Computed values

According to r²SCAN, the LiVSi$_{2}$O$_{6}$ pyroxene (001) surface (t$_{film}$ = 9.9 Å) has a largest atomic spin magnetic moment of 1.598 μ_B.
According to HSE06, a Ge-on-Si substitution (GeSi) (site 1 of 5) in Ti$_{3}$Si$_{5}$C$_{8}$ (R3m) (doped with 20% germanium) has a theoretical largest energy gap near the Fermi level of 1.533 eV and a theoretical energy gap between occupied and unoccupied states of 1.533 eV.
At the SOGGA level, InGa4AlP4Sb2 (Cm) shows a mixing energy relative to In$_{5}$AlP$_{4}$Sb$_{2}$ and Ga$_{5}$AlP$_{4}$Sb$_{2}$ in the Cm structure of 7.580 meV/atom.
At the PBEsol level, a neutral vacant La site (VLa) (site 2 of 3) in La$_{5}$Si$_{2}$Te (Fmmm) (32-site supercell) shows a mean outward relaxation of the nearest neighbours around the defect of 0.192 Å and a maximum displacement of a host atom from its unrelaxed position of 0.652 Å.
At the HSE06+D3(BJ) level, a two-dimensional structure of SbVS$_{4}$ (C2/m) (2-layer slab) (remark: doubtful) shows a theoretical bandgap energy of 0.3 eV.
At the optB88-vdW level, Sn2PtSe6 (P-31m) shows a softest optical mode frequency at q = 0 (negative if unstable) of 51.50 1/cm.
According to PBEsol, a neutral Y-on-Ru antisite defect (YRu) in Y$_{4}$RuIr$_{2}$ (R$\bar{3}$m) (28-site supercell) has an electronic density of states near the Fermi level (within about 0.4 eV) of 0.583 states/eV per atom.
At the r²SCAN level, a Ta-on-Ti substitution (TaTi) in Ti$_{2}$ZnSn (I4/mmm) (on 1 of 18 sublattice sites) shows a length of lattice vector a of 4.050 Å, a unit cell dimension c of 8.313 Å, a mean dopant–neighbour distance over the 12 closest atoms of 2.892 Å and a volume change per atom of 0.165 %.
At the r²SCAN level, Fe2TeSeS2 (Pm) shows a theoretical density of 6.450 g/cm3, a ⟨d$_{NN}$⟩ of 2.312 Å, an avg. distance from Se to its 4 NNs of 2.417 Å and an avg. distance from Te to its 4 NNs of 2.482 Å.
According to WC, the FeCo$_{5}$Al$_{6}$ (010) surface (Cmmm) (t$_{film}$ = 18.0 Å) has a WF of 4.8 eV.
According to rVV10, a two-dimensional structure of Bi$_{2}$Sb$_{4}$SeTe$_{8}$ (C2/m) (1L) has a cleavage energy of 0.4 J m⁻².
According to PBEsol, MgTi$_{2}$Ir$_{2}$ (P4/mbm) has a softest optical mode frequency at q = 0 (negative if unstable) of 57.72 1/cm.
According to r²SCAN, Sn substituting for Ti in MnTiVSe4 (P1) (1 in 4) has a substitutional energy of 3.1 eV.
According to rSCAN, LaPd$_{4}$AlIn (I$\bar{4}$m2) (remark: doubtful: it includes the strain energy of another functional's geometry) has a ΔH$_{f}$ of -0.8 eV/atom.
According to HISS, the bismuth oxysulfide (001) surface (Pnnm) (t$_{film}$ = 9.5 Å) has an electron affinity of 3.8 eV.
According to r2SCAN+D3(BJ), a two-dimensional structure of CuClI (C2/m) (1L) (remark: doubtful) has a WF of 5.8 eV.
At the PBEsol level, Mg$_{4}$In$_{4}$Ga (Cm) shows a volume of 22 Å³ per atom.
At the OFR2 level, an Au-on-Ag substitution (AuAg) in Zr$_{4}$Ag (I4/mmm) (on 1 of 5 sublattice sites) shows an electronic density of states near the Fermi level (within about 0.4 eV) of 1.020 states/eV per atom.
At the PET-MAD-S 1.6+D3(BJ) (machine-learned potential) level, Te2BiAsCl2 (Cm) shows a ΔH$_{f}$ of -0.6 eV/atom.
At the SevenNet-l3i5+D3(BJ) (machine-learned potential) level, the gallium(III) sulfide (010) surface (Cm) (t$_{film}$ = 7.3 Å) shows a surface energy σ of 0.5 J m⁻².
At the MS-PBEl level, a Sn-on-Ga substitution (SnGa) in Zr$_{5}$Co$_{2}$Ga (I4/mcm) (on 1 of 4 sublattice sites) shows an electronic density of states near the Fermi level (within about 0.4 eV) of 1.152 states/eV per atom.
At the r²SCAN level, Zr$_{4}$GaC$_{3}$ (P6$_{3}$/mmc) shows a length of lattice vector a of 3.348 Å and a unit cell dimension c of 24.83 Å.
According to SevenNet-l3i5 (machine-learned potential), a Ga-on-Ca substitution (GaCa) in cubic pyrochlore calcium pyrotantalate (on 1 of 8 sublattice sites) has a substitutional energy of 3.8 eV.
At the HSE12s level, the (001) surface of Fe2GeO5 (Cmcm) (14.2 Å film) shows a net spin moment of 1.1 μB per atom.
At the HSE06 level, BaGa$_{2}$Si$_{2}$ (Cmcm) shows an electronic density of states near the Fermi level (within about 0.2 eV) of 0.108 states/eV per atom.
At the r2SCAN+D3(BJ) level, a neutral Ag-on-Zn antisite in Pd3AgZn (C2/m) (30-atom cell, from the pure elements) shows a formation enthalpy of 1.5 eV.
According to HISS, the Ti$_{3}$Ga (111) surface (Pm$\bar{3}$m) (t$_{film}$ = 11.5 Å) has a theoretical bandgap energy of 0.0 eV.
According to PBEsol, the Sc$_{5}$Ag$_{4}$In (110) surface (P4/mmm) (t$_{film}$ = 7.2 Å) has an electronic density of states near the Fermi level (within about 0.2 eV) of 1.142 states/eV per atom.
At the vdW-DF-C09 level, a neutral Te-on-S antisite defect (Te$_{\mathrm{S}}$) (site 2 of 7) in W$_{3}$VS$_{7}$Te (P3m1) (36-site supercell) shows an electronic density of states near the Fermi level (within about 0.4 eV) of 0.222 states/eV per atom, a spin polarization P close to the Fermi level of -12.18 %, a net μ$_{spin}$ per cell of 2.032 μ_B and a largest atomic spin magnetic moment of 0.567 μ_B.
At the HSE06+D3(BJ) level, a neutral F interstitial in KSnFBr2 (P21/m) (30-atom cell) shows a theoretical largest energy gap near the Fermi level of 2.601 eV, a theoretical energy gap between occupied and unoccupied states of 0.837 eV, a net μ$_{spin}$ per cell of 1 μ_B and a largest atomic spin magnetic moment of 0.135 μ_B.
At the PBEsol level, Co2Pt4Ni3 (C2/m) shows a bulk elastic modulus of 249 GPa.
At the r2SCAN+rVV10 level, ordered Si$_{2}$Se$_{0.75}$S$_{0.25}$ (Cm) shows a shear modulus (VRH average) of 27.84 GPa, a Hill Young's modulus E$_{H}$ of 67.77 GPa, a mixing energy relative to Si$_{2}$Se and Si$_{2}$S in the Cmcm structure of 0.150 meV/atom and a Poisson's ratio (Hill) of 0.217.